DFT results

Crystal; Space group; System; Method; Remark; Specific surface energy [J m⁻²]
Sc₃Ga₄Ge₂; No. 189; (10-10) face, t_film = 17.8 Å; DFT-PBEsol; -; 1.10
Ru₃Co₂; No. 164; (10-10) face, t_film = 4.6 Å; DFT (r2SCAN); doubtful: it includes the strain energy of another functional's geometry; 2.60
NaGaSi; P63/mmc; (11-20) surface, 8.2 Å film; DFT-PBEsol; -; 0.90
Mg2Cd2HgTe5; Imm2; (100) surface, 9.2 Å film; MS0; doubtful: it includes the strain energy of another functional's geometry; 0.27
Ti2NbZn3; P4/mmm; (110) surface, 4.0 Å film; DFT (LDA); doubtful: it includes the strain energy of another functional's geometry; 2.03
TiNbO₄; No. 51; (100) face, t_film = 5.8 Å; hybrid DFT (HSE06); doubtful: it includes the strain energy of another functional's geometry; 0.18
UBiTe; P4/nmm; (100) surface, 8.7 Å film; DFT-PBEsol; -; 0.82
Hf₃Pd₂In₃; No. 189; (10-10) face, t_film = 12.9 Å; DFT (r2SCAN); -; 1.74
Sc₅SiTe₄; No. 87; (100) face, t_film = 18.2 Å; HSE12s; doubtful: it includes the strain energy of another functional's geometry; 0.83
eta-AuSn₄; No. 68; (010) face, t_film = 5.9 Å; hybrid DFT (HSE06); doubtful: it includes the strain energy of another functional's geometry; 0.36
AgRu; No. 166; (11-20) face, t_film = 9.5 Å; DFT (r2SCAN); -; 1.62
CaZn₂GaSi; No. 119; (100) face, t_film = 4.0 Å; DFT-PBEsol; -; 0.92
CaLaPd₂As₂; No. 164; (11-20) face, t_film = 4.3 Å; hybrid DFT (HSE06); doubtful: it includes the strain energy of another functional's geometry; 1.14
PdHg; P213; (001) surface, 13.0 Å film; r2SCAN+SOC; doubtful: it includes the strain energy of another functional's geometry; 0.77
KCuTe; No. 187; (11-20) face, t_film = 6.6 Å; hybrid DFT (HSE06); -; 0.32
VZnGa₂; No. 119; (100) face, t_film = 3.6 Å; DFT-PBEsol; doubtful: the cells may be in different spin or electronic states, so their differences needn't come from the stated change; 1.87